First-principles data

TaAs (tantalum arsenide) (space group I41md, #109) by RPBE (remark: −1.01 eV and −0.88 eV on other faces) => Ead of H using RPBE -0.558 eV